Calculated properties

monoclinic Na3RbAg2Bi2 in Pm by LC-ωPBE => θD from elastic constants 145.7 K
monoclinic La2Rh2Ag in P2/m by DFT (PBEsol) (remark: doubtful: it relaxed to a cell whose proportions differ from the given one's by over 8%) => θD from elastic constants 176.4 K
orthorhombic VB4 in Immm by hybrid DFT (HSE06) => θD from elastic constants 1301 K
orthorhombic ScAgAl in Amm2 by PET-OMat-S (machine-learned potential) => θD from elastic constants 358.9 K
rhombohedral Zr2Pt2GeSn in R3m by DFT (PBEsol) => θD from elastic constants 307.3 K
chalcopyrite-type LiPN2 by DFT (PBEsol) => θD from elastic constants 907.0 K
monoclinic Ca2AlF8 in C2/m by DFT (PBEsol) => θD from elastic constants 422.8 K
Ca4PBiO in I4mm by DFT (PBEsol) => θD from elastic constants 340.2 K
HfTa3CN3 in Amm2 by DFT (PBEsol) => θD from elastic constants 508.6 K
monoclinic Ca2AgAuO4 in C2/m by DFT (r2SCAN) => θD from elastic constants 351.0 K
tetragonal BaSrCa2As2O in I4mm by DFT (PBEsol) => θD from elastic constants 319.2 K
Cd4MgTe5 in I-4m2 by DFT (PBEsol) => θD from elastic constants 163.2 K
orthorhombic ordered CoGa0.25Al0.75 in Pmmm by DFT (PBEsol) => θD from elastic constants 590.0 K
BeCdZn2Te4 in P-4m2 by DFT (PBEsol) => θD from elastic constants 220.5 K
tetragonal MgLi2SnSe4 in I-4 by DFT (PBEsol) => θD from elastic constants 200.1 K
tetragonal CrFe2ScN in P4/mmm by PET-OMat-S (machine-learned potential) => θD from elastic constants 493.0 K
rhombohedral LaPt2Ga in R-3m by DFT (PBEsol) => θD from elastic constants 212.1 K
tetragonal Ti2ZnGe in I4/mmm by hybrid DFT (HSE06) => θD from elastic constants 461.7 K
hexagonal TiGe2C3 in P63mc by DFT (PBEsol) => θD from elastic constants 593.3 K
tetragonal WIr2Ni in P4/mmm by hybrid DFT (HSE06) => θD from elastic constants 382.0 K
hexagonal Ba2Mg2As2O in P63/mmc by DFT (PBEsol) => θD from elastic constants 291.5 K
orthorhombic Zn3Te2Se in Immm by DFT (PBEsol) => θD from elastic constants 253.0 K
chalcopyrite ZnSiN2 by HISS => θD from elastic constants 806.0 K
orthorhombic AlBNAs in Amm2 by rev-vdW-DF2 => θD from elastic constants 402.9 K